Calculated properties

* monoclinic NbOBrCl (space group #5): r2SCAN+rVV10 computed minimum direct energy gap 1.25 eV
* tetragonal K3BN2 (space group #136): r2SCAN+rVV10 computed minimum direct energy gap 1.71 eV
* trigonal Li2ZrBr6 (space group #162): HSE06 computed minimum direct energy gap 3.85 eV
* orthorhombic CuGaS2 (space group #26), treated as non-magnetic: HSE06 computed minimum direct energy gap 1.88 eV, density 4.33 g cm⁻³ [experiment: CuGaS2 (chalcopyrite, I-42d): band gap 2.5 eV (298 K); CuGaS2 (gallite, I-42d): density 4.35 g/cm³ (calculated from X-ray cell)]
* tetragonal Ba2ZnO2Te (space group #123): HSE06 computed minimum direct energy gap 0.88 eV
* monoclinic Cu2Al2Se3S (space group #5): HSE06 computed minimum direct energy gap 2.47 eV
* monoclinic LaCdI5 (space group #12): HSE06+D3 computed minimum direct energy gap 2.78 eV, computed SOC-corrected band gap 2.37 eV, density 5.83 g cm⁻³, ΔE vs. competing phases 14 meV per atom
* rhombohedral NaTaO3 (space group #148): HSE06 computed minimum direct energy gap 6.40 eV [experiment: NaTaO3 (perovskite, Pnma): band gap 4.0 eV (approximate)]
* Hg3SnF6 (space group Pa-3): HSE06 computed minimum direct energy gap 2.99 eV
* trigonal SbTeI (space group #156): HSE06 computed minimum direct energy gap 1.23 eV
* Rb2AgVS4 (space group Fddd): HSE06 computed minimum direct energy gap 2.48 eV
* monoclinic Pb3Sb2Te6 (space group #10): HSE06 computed minimum direct energy gap 0.71 eV
* hexagonal GaS: HSE06 computed minimum direct energy gap 2.71 eV [experiment: smallest direct gap 2.83 eV (single crystal, 298 K, E0 reflection peak at zone centre, possibly excitonic, same for both polarizations)]
* rhombohedral CaAg2Sn2Te4 (space group #166): PBE computed minimum direct energy gap 0.85 eV
* rhombohedral Sr3SnS4 (space group #160): HSE06 computed minimum direct energy gap 1.63 eV
* rhombohedral Ba3Pb5S8 (space group #166): r2SCAN computed minimum direct energy gap 1.66 eV
* trigonal BaHfCl6 (space group #163): HSE06 computed minimum direct energy gap 5.59 eV
* trigonal NaPrF4 (space group #143): HSE06 (remark: 4f levels left out) computed minimum direct energy gap 9.71 eV
* tetragonal CsNbN2 (space group #122): HSE06 computed minimum direct energy gap 2.76 eV
* hexagonal AcBr3 (space group #176): HSE06 computed minimum direct energy gap 5.17 eV
* tetragonal Bi2O2Se (space group #139): HSE06 computed minimum direct energy gap 2.20 eV
* HgCrO4 (space group Cmcm): HSE06 computed minimum direct energy gap 2.73 eV
* tetragonal La2ZnO2S2 (space group #137): HSE06 computed minimum direct energy gap 3.54 eV
* triclinic Li5(O2)F3 (space group #2): r2SCAN computed minimum direct energy gap 3.95 eV
* orthorhombic Na2PdTeSe (space group #36): HSE06 computed minimum direct energy gap 1.84 eV
* orthorhombic K2ZnO2 (space group #36): r2SCAN computed minimum direct energy gap 1.47 eV
* tetragonal CdInGaTe4 (space group #82): HSE06 computed minimum direct energy gap 1.32 eV
* Rb2AgNbSe4 (space group Fddd): HSE06 computed minimum direct energy gap 2.65 eV
* trigonal HgPdCl6 (space group #163): HSE06 computed minimum direct energy gap 1.81 eV
* monoclinic Cs2GeTeS2 (space group #12): r2SCAN+rVV10 computed minimum direct energy gap 2.06 eV
* LiGeON (space group Pnma): HSE06 computed minimum direct energy gap 4.74 eV
* tetragonal Zn2GeSe4 (space group #82): HSE06 computed minimum direct energy gap 2.02 eV